{"compound": "cubic cobalt aluminide", "space_group": "Pm-3m", "system": "free-standing 0.41 nm thick (111) film, 5 atomic planes, both outermost planes Al, [1-21] transport at 300 K", "method": "GGA-PBEsol", "remark": "not checked against measurements", "ballistic conductance per unit width at E − E_F = -0.2 eV [G₀/nm]": 4.99, "ballistic conductance per unit width at E − E_F = -0.1 eV [G₀/nm]": 5.53, "ballistic conductance per unit width at E − E_F = +0.1 eV [G₀/nm]": 3.24, "ballistic conductance per unit width at E − E_F = +0.2 eV [G₀/nm]": 3.76}
{"compound": "reaction Ru(chd)(CO)3* + O* → Ru(CO)3* + cyclo[CH(O)CH2CH2CHCHCH]* on Ru(0001) precovered with 7.5 O per nm²", "system": "1.59 nm² cell, chd: 1,3-cyclohexadiene", "method": "harmonic transition-state theory on RPBE//rev-vdW-DF2", "remark": "the barrier may be too high, as the path starts above the reactants' lowest state; only an estimate, as no saddle converged; may be too fast, as any rise to the separated fragments isn't counted", "log10 of the forward rate constant in s⁻¹ at 200 °C, per site at unit coverages": -17.7, "log10 of the forward rate constant in s⁻¹ at 300 °C, per site at unit coverages": -11.9, "log10 of the forward rate constant in s⁻¹ at 400 °C, per site at unit coverages": -7.8}
{"compound": "C on B's site beside P on N's site in free-standing monolayer h-BN", "method": "dielectric-dependent range-separated hybrid r2SCAN", "remark": "the conduction band edge is a weakly bound state; such values missed their lab check", "(+/0) donor level below the conduction band [eV]": 4.10, "(0/-) acceptor level below the conduction band [eV]": 0.78}
{"compound": "CH₃ adsorbed on the ScSi (010) face terminated by scandium and silicon (c axis shortest, b axis longest)", "method": "rev-vdW-DF2", "remark": "the program warned about an electronic state", "shortest C-Sc distance (adsorbate C, surface Sc) [angstrom]": 2.44, "d_max(C-H) within the adsorbate [angstrom]": 1.12}
{"compound": "CH₃CH(CH₃)N surface species on NiSi(010) with Ni and Si in the outermost layer (axis lengths b < a < c)", "method": "RPBE//rev-vdW-DF2", "remark": "the same calculation in rev-vdW-DF2 missed its lab check", "reaction energy to form it from the gases CH₄, NH₃ and H₂ [eV]": 2.29}
{"compound": "cubic dysprosium oxide", "space_group": "Ia-3", "system": "Si interstitial defect", "method": "DD-RSH-CAM", "remark": "a further charge may be stable; a lower state may be missing; this method missed its lab check", "highest stable charge state [e]": 4, "lowest stable net charge [e]": 0.00}
{"compound": "gas-phase reaction SiH3(NHiPr) → SiH3 + NHiPr", "method": "ωB97M(2)//PBE0-D3(BJ)", "remark": "not checked against measurements", "bond dissociation enthalpy (BDE) at 298 K [kJ/mol]": 409.3}
{"compound": "Sr–Tc pair (neutral atoms, isolated)", "system": "lowest electronic state found, classical scattering, repulsive part of the potential, vs. center-of-mass energy", "method": "scalar-relativistic MP2", "remark": "not checked against measurements; less sure, as one determinant describes the pair poorly; far from CCSD(T), as second order isn't enough", "diffusion cross-section Q⁽¹⁾ at E = 100 eV [Å²]": 4.65, "diffusion cross-section Q⁽¹⁾ at E = 300 eV [Å²]": 3.03, "diffusion cross-section Q⁽¹⁾ at E = 1000 eV [Å²]": 1.69, "diffusion cross-section Q⁽¹⁾ at E = 3000 eV [Å²]": 0.877}
{"compound": "amorphous InGaZnO4 of low density (4.75 g/cm³)", "system": "In atom (bonded to 6 O; 3.72 Å from the defect) at interstitial H (charge -1; as a hydroxyl; nearest metals Zn at 2.4 Å, Zn at 2.4 Å, Zn at 2.5 Å, Zn at 2.5 Å and Ga at 2.6 Å)", "method": "LAK on r2SCAN geometries", "remark": "such values missed their lab check, which had only other elements; a learned potential made the glass; it may ionize in a larger cell; metals trap two of the electrons, and in HSE06 such forms are almost never as stable as charge +1", "C_Q(¹¹⁵In) [MHz]": 231}
{"compound": "inward hopping of B at the Pt (111) facet", "system": "2.1 B atoms/nm², from the lowest-energy site within 2.15 Å below the surface to the lowest-energy site at a depth of 2.15–4.3 Å", "method": "r2SCAN+rVV10 on rescaled rev-vdW-DF2 geometries", "remark": "not checked against measurements", "overall electronic energy barrier (w/o ZPVE) [eV]": 2.08}
{"compound": "yttrium-doped GaN, hexagonal BN-like polymorph with planarity enforced, 8.33% cation-site doping", "system": "in-plane lattice fixed to that of wurtzite (0001) at +2% biaxial strain, one Ga₄₄Y₄N₄₈ special quasirandom structure", "method": "HSE06 on r2SCAN+rVV10 geometries", "remark": "not checked against measurements", "highest occupied level with respect to that of the wurtzite film, using the anions for alignment [eV]": 0.40, "energy of the lowest unoccupied state measured from the wurtzite film's, with the anions as the common reference [eV]": 0.26}
{"compound": "monoclinic hafnium oxide", "system": "vacant O site neighboring an In atom occupying a Hf lattice site, charge -2, spin 1/2, on the O site with 3 Hf at a mean 2.08 Å, about C1 symmetry, nucleus: In with 3 O at 2.17 to 2.36 Å, part of the defect, 3.06 Å from the atom with the most spin", "method": "r2SCAN on HSE06 geometries", "remark": "the sign means little, as η is near 1", "e²Qq/h of ¹¹⁵In [MHz]": 220}
{"compound": "SiGe (F-43m) with Sb on 1.56% of the Ge sites (3.7×10²⁰ cm⁻³)", "system": "ordered alloy, periodic array of neutral dopants, at the undoped r2SCAN lattice, no spin-orbit coupling", "method": "r²SCAN", "remark": "the same calculation in HSE06 missed its lab check", "calculated dopant-induced band-gap change ΔE_g between host-derived band edges [eV]": -0.011}
{"compound": "Cl interstitial in amorphous In-Zn-O (In:Zn = 1:5)", "system": "for E_F at the CB minimum and ½Cl₂ as the reservoir, at the position where Cl settles at charge -1 as chloride, with bond distances to Zn of 2.38, 2.44 and 2.66 Å", "method": "HSE06 (relaxed in HSE06)", "remark": "a learned potential made the glass; not checked against measurements; one site in one model; includes a lasting rearrangement of the glass", "defect formation energy E^f[X^q] for q = -1 [eV]": -0.50}
{"compound": "amorphous In-Ga-Zn oxide (In:Ga:Zn = 4:1:1)", "system": "O atom (bonded to 3 In; 2.35 Å from the defect) at an O vacancy holding two H (charge 0; as two H on metals; the missing O was bonded to 4 In; nearest metals In at 2.2 Å, In at 2.2 Å, In at 2.2 Å, In at 2.3 Å and In at 3.7 Å)", "method": "r²SCAN", "remark": "not checked against measurements; a learned potential made the glass; includes a lasting rearrangement of the glass; with the core hole its sign may differ", "O 1s BE shift (initial state only) vs. mean O BE of the defect-free film [eV]": -0.26, "defect-induced initial-state shift in the O 1s binding energy of the same atom [eV]": 0.20}
{"compound": "As–Bi pair (neutral atoms, isolated)", "system": "pair energy minus the sum of the isolated-atom energies, lowest state found", "method": "scalar-relativistic PBE0", "remark": "not checked against measurements", "potential energy of interaction with the atoms 0.35 Å apart [eV]": 9420.2, "potential energy of interaction with the atoms 0.4 Å apart [eV]": 6514.7, "potential energy of interaction with the atoms 0.45 Å apart [eV]": 4604.2, "potential energy of interaction with the atoms 0.5 Å apart [eV]": 3284.4, "potential energy of interaction with the atoms 0.6 Å apart [eV]": 1762.6, "potential energy of interaction with the atoms 0.7 Å apart [eV]": 1022.6}
{"compound": "clean Ta(110)", "system": "Ru atom (in C8H10O2Ru; bonded to 6 C, and to Ta of the surface) of the adsorbed product of the step Ru(dmbd)(CO)3 → Ru(dmbd)(CO)2* + CO* (dmbd = 2,3-dimethylbutadiene), coverage 0.81 × 10¹⁴ cm⁻²", "method": "r2SCAN ΔSCF on r2SCAN+rVV10 geometries", "remark": "not checked against measurements; the product may have lower forms; less sure for a transition metal in a compound", "core-level Ru 3d5/2 binding-energy shift (relative to Ru bonded to 7 C in gaseous Ru(dmbd)(CO)3, after adding the adsorbate-free surface's work function) [eV]": -2.28, "initial-state part of the Ru 3d5/2 shift (relative to Ru bonded to 7 C in gaseous Ru(dmbd)(CO)3, after adding the adsorbate-free surface's work function) [eV]": 0.35, "final-state (screening) part of the Ru 3d5/2 shift (relative to Ru bonded to 7 C in gaseous Ru(dmbd)(CO)3, after adding the adsorbate-free surface's work function) [eV]": -2.63}
{"compound": "bare Co(0001)", "system": "Al atom (in CH3Al; bonded to C, and to 3 Co of the surface) of reacted AlMe2Cl (split into CH3Al (on Co), CH3 (on Co) and Cl (on Co)), coverage 1.19 per nm²", "method": "PBEsol ΔSCF on r2SCAN+rVV10 geometries", "remark": "its lab check passed, but had no case like this; its calibration, in a metal, may not carry over; other products may be lower", "Al 2p3/2 core-level binding energy (CLBE, Fermi-level reference, aligned to one measured peak) [eV]": 72.54}
{"compound": "hydroxylated alpha-Al₂O₃ (0001) surface with 15.3 bridging OH groups per square nanometre", "system": "reaction O-H* + SiH3(NSi2H6) → O-SiH3* + disilazane (first ligand exchange), 1.37 nm² supercell", "method": "r2SCAN+rVV10", "ZPE contribution to the surface reaction barrier E_a, referenced to the adsorbed reactant [eV]": -0.11, "ZPE correction to the transition state energy, referenced to the separated reactants [eV]": -0.10, "change in the pre-reaction adsorption energy on including ZPE [eV]": 0.01, "zero-point correction to ΔE_rxn, from the separated reactants to the separated products [eV]": 0.01}
{"compound": "ZrO₂ doped with 6.25% Mo (cation-site basis) in the polar orthorhombic Pca2_1 phase, with 3.12% cation vacancies (cation-site basis) as charge compensation", "system": "zero external stress, one special quasi-random Zr₂₉Mo₂O₆₄ cell, domain-wall-free switching with interchange of the spacer and polar layers", "method": "r2SCAN+rVV10", "remark": "the band's highest image may be no saddle; another path to the same state is lower", "transition-state cell volume normalized per cation site [Å3]": 36.72, "calculated energy band gap (at the transition state) [eV]": 2.44}
{"compound": "amorphous SiO2 with 4.1 OH per nm²", "system": "reaction O-H* + Hf(NO3)4 → O-Hf(NO3)3* + HNO3 at a full inhibitor layer of bis(dimethylamino)dimethylsilane (bound by SiMe2(NMe2)2 + H* → SiC4H12N* + C2H7N; 2.1 per nm²), 1.45 nm² cell, gas at 10 Pa", "method": "transition-state theory on rev-vdW-DF2//r2SCAN+rVV10", "remark": "not checked against measurements; from a constrained structure, not a true saddle; one patch of a glass that a learned potential made; the slab has a lower form; with estimated vibrations", "Arrhenius parameter E_a for the rate constant from the adsorbed state at 250 °C [eV]": 0.99, "log k (base 10, k in s⁻¹) for the surface reaction from the adsorbed state at 250 °C": 1.9, "log10 γ (γ = reaction probability per collision) at 250 °C": -12.5}
{"compound": "CO₂ adsorbed on the Ir(211) surface", "method": "optB88-vdW//rev-vdW-DF2", "remark": "the same calculation in rev-vdW-DF2 missed its lab check", "adsorption energy (negative values indicate binding) [eV]": -0.61, "reaction energy to form it from the gases H₂O, CH₄ and H₂ [eV]": 1.26}
{"compound": "polar Pca2₁ ZrO₂ containing Sr on 3.12% of cation sites together with compensating O-site vacancies on 1.56% of O sites", "system": "zero external stress, one special quasi-random Zr₃₁SrO₆₃ cell, domain-wall-free switching with interchange of the spacer and polar layers", "method": "HSE06 on r2SCAN+rVV10 geometries", "remark": "not checked against measurements", "polarisation switching barrier [meV per formula unit]": 41.7}
{"compound": "HfO₂ in the tetragonal P42/nmc structure with Sc replacing 6.25% of the cations, charge-balanced by vacancies on 1.56% of the O sites", "system": "on a (111) polar-phase template at +3% epitaxial strain, in its own energetically favored orientation, one Hf₃₀Sc₂O₆₃ quasirandom configuration", "method": "r2SCAN+rVV10", "remark": "the tetragonal cell is distorted, and is tetragonal only on average", "density [g/cm³]": 9.904, "effective IR-active phonon frequency [cm-1]": 256}
{"compound": "Mo(110), with half a layer of O in threefold hollows (2×1)", "system": "etch step *Mo + *OH + HBr(g) → *Mo-Br + H2O(g) (HBr turning OH into H2O; once the site has reacted with 1 HBr), 1.12 nm² cell", "method": "RPBE//r2SCAN+rVV10", "remark": "not checked against measurements", "adsorption energy before reaction (negative if bound) [eV]": 0.13, "reaction energy at infinite separation of both reactants and products [eV]": -0.73, "reaction energy ΔE = E(separated products) − E(separated reactants), best site found [eV]": -0.90}
{"compound": "a Ga dangling bond (backed by three N) near the interface of SiO2 on the polar faces of Al0.25Ga0.75N", "system": "0.6 Å into the Al0.25Ga0.75N from interface 1, the metal face, (0001), of Al0.25Ga0.75N against SiO2, total charge 0, reaction: Ga• + HF → Ga-F + H", "method": "HSE06", "remark": "one path at one site in one model; the released atom ends up bonded, not free; an end point may not be fully relaxed; the start is hardly a minimum; more than one step, with one saddle converged; not checked against measurements", "forward energy barrier [eV]": 0.00}
{"compound": "bare W(110)", "system": "HfCl4 adsorbed on a full inhibitor layer of butyl(dimethylamino)dimethylsilane (bound by SiMe2(nBu)(NMe2) → SiC8H20N* + ½ H2; 2.0 per nm²), 1.48 nm² cell", "method": "optB88-vdW//r2SCAN+rVV10", "remark": "not checked against measurements", "molecular E_ads, negative for exothermic adsorption [eV]": -0.59}
{"compound": "the gas-phase reaction MoO → Mo + O", "method": "ωB97M-V//PBE0-D3(BJ)", "remark": "not checked against measurements", "bond dissociation enthalpy (BDE) at 298 K [kJ/mol]": 499.1, "Gibbs free energy of reaction at 298 K and 1 bar [kJ/mol]": 469, "Gibbs free energy of reaction at 500 K and 1 bar [kJ/mol]": 449, "Gibbs free energy of reaction at 700 K and 1 bar [kJ/mol]": 428}
{"compound": "β-Si₃N₄(0001) surface with OH and NH densities of 6.0 and 6.0 nm⁻², respectively", "system": "reaction O-H* + hexyne → O-(hexyne·H)* (hexyne = 3-hexyne), supercell area 1.50 nm², p_gas = 10 Pa", "method": "transition-state theory on ωB97M-V//r2SCAN+rVV10", "remark": "r2SCAN+rVV10 missed its lab check on sticking probabilities; the slab has a lower form", "Arrhenius parameter E_a for the rate constant from the adsorbed state at 250 °C [eV]": 1.98, "log k (base 10, k in s⁻¹) for the surface reaction from the adsorbed state at 250 °C": -6.5, "log10 of the reverse rate constant in s⁻¹ at 250 °C": -12.5, "log10 γ (γ = reaction probability per collision) at 250 °C": -17.8}
{"compound": "gas-phase ligand-transfer reaction between WO₂Cl₂ and SiH₃N(CH₃)₂ that yields WO₂(N(CH₃)₂)Cl and SiH₃Cl", "method": "CCSD(T)//ωB97X-D3(BJ)", "remark": "not checked against measurements; its basis overbinds saddles with such heavy atoms, so the barrier is probably too low", "activation enthalpy at 298 K relative to the separated reactants on the singlet surface [kJ/mol]": 3.6}
{"compound": "C", "space_group": "Fd-3m", "system": "H on C's site", "method": "HSE06", "shortest H–C bond length, q = +1 [angstrom]": 1.06, "off-center distance of the H dopant, charge state +1 [angstrom]": 0.63, "shortest H–C bond length, q = 0 [angstrom]": 1.07, "off-center distance of the H dopant, charge state 0 [angstrom]": 0.59, "shortest H–C bond length, q = -1 [angstrom]": 1.08, "off-center distance of the H dopant, charge state -1 [angstrom]": 0.59}
{"compound": "diffusion of subsurface N toward the Al/Ir-terminated IrAl(110) surface", "system": "2.0 N atoms/nm², from the lowest-energy site at a depth of 2.15–4.3 Å to the lowest-energy site within 2.15 Å below the surface", "method": "r2SCAN+rVV10 + harmonic transition-state theory on rescaled rev-vdW-DF2 geometries and vibrations", "remark": "not checked against measurements; a whole plane shifted sideways, so it may depend on the slab's size", "log₁₀[k(200 °C)/s⁻¹]": 10.0, "log₁₀[k(300 °C)/s⁻¹]": 10.5, "log₁₀[k(400 °C)/s⁻¹]": 10.9}